At the PET-OMat-S (machine-learned potential) level, Pb2Si2GeC3 (space group Fmm2, #42) (remark: doubtful: it relaxed to a cell whose proportions differ from the given one's by over 8%) shows a formation energy of 0.7 eV/atom.
According to LDA, ordered CoAl0.75Ga0.25 (space group Im-3m, #229) has a cell volume per atom of 11 A^3/atom.
According to MACE-MPA-0 (machine-learned potential), the (100) facet of BiSrO2Br (space group Cmcm, #63) (film thickness 11.7 Å) has a γ_surf of 0.9 J m-2.
According to LDA, a neutral Hf antisite on the Nb site in NbHfS4 (space group P-3m1, #164) (simulation box of 24 atoms) has an average DOS within approximately ±0.4 eV of the Fermi level of 0.304 states/eV per atom.